Pt$_2$PdF$_9$ (P321)
functional: DFT-r2SCAN
remark: doubtful: a missing or small moment may come from starting with too little spin, or none
electronic DOS in a window of about ±0.4 eV centered on the Fermi energy: 0.438 states/eV per atom

ZrAgSn2 (P4/mmm)
functional: r2SCAN+rVV10
electronic DOS in a window of about ±0.4 eV centered on the Fermi energy: 0.475 states/eV per atom

IrGaAl$_4$ (Fddd), ruthenium dopant on an iridium site, 1 out of 4
functional: optB86b-vdW
electronic DOS in a window of about ±0.4 eV centered on the Fermi energy: 0.343 states/eV per atom

Nb$_6$WIr (Amm2), neutral niobium vacancy (site 2 of 4), 32-atom supercell
functional: N12
electronic DOS in a window of about ±0.4 eV centered on the Fermi energy: 0.772 states/eV per atom

Zr2PdCu3In2 (P-4m2)
functional: DFT-PBEsol
electronic DOS in a window of about ±0.4 eV centered on the Fermi energy: 0.288 states/eV per atom

Ni$_8$AgCu$_4$Sn$_3$ (Pmmm), germanium dopant on a tin site (site 1 of 2), 1 out of 6
functional: DFT-PBEsol
electronic DOS in a window of about ±0.4 eV centered on the Fermi energy: 0.475 states/eV per atom

Y$_4$Sn$_3$ (I-43d), neutral yttrium vacancy, 28-atom supercell
functional: BEEF-vdW
electronic DOS in a window of about ±0.4 eV centered on the Fermi energy: 0.596 states/eV per atom

Zr$_5$Ga$_3$ (P6$_3$/mcm)
functional: r2SCAN+SOC
electronic DOS in a window of about ±0.4 eV centered on the Fermi energy: 0.868 states/eV per atom

Y$_4$CS$_3$ (I4/mmm), selenium dopant on a sulfur site (site 1 of 2), 1 out of 12
functional: DFT-PBEsol
electronic DOS in a window of about ±0.4 eV centered on the Fermi energy: 0.294 states/eV per atom

ZrTi$_5$BSb$_2$ (Amm2)
functional: vdW-DF-C09
electronic DOS in a window of about ±0.4 eV centered on the Fermi energy: 0.627 states/eV per atom

Sn$_6$Ge$_{14}$As (Cm), near configuration
functional: DFT-PBEsol
electronic DOS in a window of about ±0.4 eV centered on the Fermi energy: 0.139 states/eV per atom

MAX-phase Cr$_2$AlC, palladium dopant on a chromium site, 1 out of 16
functional: DFT-r2SCAN
remark: doubtful
electronic DOS in a window of about ±0.4 eV centered on the Fermi energy: 0.548 states/eV per atom
spin polarisation of the electronic states near the Fermi level: 18.72 %
net μ$_{spin}$ per cell: 13.81 Bohr magnetons
largest on-site spin moment: 1.888 Bohr magnetons

Nb$_2$Co$_{12}$P$_7$ (P-6), neutral antisite cobalt on the phosphorus sublattice (next to 9 Co), 42-atom supercell
functional: DFT-PBEsol
electronic DOS in a window of about ±0.4 eV centered on the Fermi energy: 0.859 states/eV per atom
spin polarisation of the electronic states near the Fermi level: -19.05 %
net μ$_{spin}$ per cell: 13.86 Bohr magnetons
largest on-site spin moment: 1.891 Bohr magnetons

Al2C (P-3m1), Cd substituting for Al, 1 in 18
functional: DFT-PBEsol
electronic DOS in a window of about ±0.4 eV centered on the Fermi energy: 0.188 states/eV per atom

ordered Ga$_{3.5}$Al$_{3.5}$O$_6$F (P-1), near configuration
functional: DFT-PBEsol
electronic DOS in a window of about ±0.4 eV centered on the Fermi energy: 0.097 states/eV per atom

Pd$_3$Te$_2$ (R32), neutral palladium vacancy, 35-atom supercell
functional: DFT-PBEsol
electronic DOS in a window of about ±0.4 eV centered on the Fermi energy: 0.396 states/eV per atom

MnGaGe (P4/nmm)
functional: DFT (LDA)
electronic DOS in a window of about ±0.4 eV centered on the Fermi energy: 0.581 states/eV per atom
spin polarisation of the electronic states near the Fermi level: 1.72 %
largest on-site spin moment: 2.766 Bohr magnetons
measured: ordered moment = 1.66 μB (Cu2Sb type, for Mn, M(I) site)

Ti10VSb5 (C2), neutral V-on-Sb antisite (next to 10 Ti), 32-atom cell
functional: N12
electronic DOS in a window of about ±0.4 eV centered on the Fermi energy: 1.136 states/eV per atom

AgIn$_4$Bi (Pm), lead dopant on an indium site (site 3 of 4), Pb doping level: 6.25%
functional: DFT-PBEsol
electronic DOS in a window of about ±0.4 eV centered on the Fermi energy: 0.409 states/eV per atom

rutile VO2 (P42/mnm), La substituting for V, 1 in 8
functional: r2SCAN-L
electronic DOS in a window of about ±0.4 eV centered on the Fermi energy: 0.258 states/eV per atom
spin polarisation of the electronic states near the Fermi level: 89.09 %
net μ$_{spin}$ per cell: 6 Bohr magnetons
largest on-site spin moment: 1.707 Bohr magnetons

Bi2Te3-type In$_2$Te$_3$, tantalum dopant on an indium site, 1 out of 14
functional: HISS
electronic DOS in a window of about ±0.4 eV centered on the Fermi energy: 0.144 states/eV per atom

PtNi$_3$Ge$_4$ (Pm), copper dopant on a nickel site (site 2 of 3), Cu doping level: 8.33%
functional: DFT-r2SCAN
electronic DOS in a window of about ±0.4 eV centered on the Fermi energy: 0.327 states/eV per atom

Y$_2$Pt$_5$Si$_2$ (P4/mmm), calcium dopant on an yttrium site (12-fold site), 1 out of 8
functional: DFT-HSE06
electronic DOS in a window of about ±0.4 eV centered on the Fermi energy: 0.314 states/eV per atom

MgFeCr$_3$AlO$_8$ (R3m), neutral chromium vacancy, 28-atom supercell
functional: DFT-r2SCAN
remark: not the ground state
electronic DOS in a window of about ±0.4 eV centered on the Fermi energy: 0.146 states/eV per atom
spin polarisation of the electronic states near the Fermi level: 13.06 %
net μ$_{spin}$ per cell: 24 Bohr magnetons
largest on-site spin moment: 3.842 Bohr magnetons

Ca$_4$Pd$_3$AuAl$_4$Ge$_4$ (R3m)
functional: DFT-PBEsol
electronic DOS in a window of about ±0.4 eV centered on the Fermi energy: 0.406 states/eV per atom

BaSi$_6$ (Cmcm)
functional: r2SCAN+SOC
electronic DOS in a window of about ±0.4 eV centered on the Fermi energy: 0.307 states/eV per atom

Y2Ir3AuSi4 (C222)
functional: TASK
electronic DOS in a window of about ±0.4 eV centered on the Fermi energy: 0.440 states/eV per atom

YNi$_2$GeP (I4mm)
functional: r2SCAN+rVV10
electronic DOS in a window of about ±0.4 eV centered on the Fermi energy: 0.488 states/eV per atom

Hf$_2$Ti$_6$C$_5$ (Cm), neutral carbon vacancy (site 1 of 4), 26-atom supercell
functional: SG4
electronic DOS in a window of about ±0.4 eV centered on the Fermi energy: 0.624 states/eV per atom

LiRaAgAs$_2$ (I-4m2), neutral antisite silver on the lithium sublattice, 25-atom supercell
functional: DFT-PBEsol
remark: doubtful: the average over energy may be far from the value at the Fermi level itself, and can even change the other way
electronic DOS in a window of about ±0.4 eV centered on the Fermi energy: 0.273 states/eV per atom

SrCuGa$_6$ (P4/mmm), neutral native gallium interstitial, 32-atom supercell
functional: DFT-PBEsol
electronic DOS in a window of about ±0.4 eV centered on the Fermi energy: 0.267 states/eV per atom

SrZn$_5$ (P6/mmm), indium dopant on a zinc site (6-fold site), 1 out of 30
functional: HISS
electronic DOS in a window of about ±0.4 eV centered on the Fermi energy: 0.307 states/eV per atom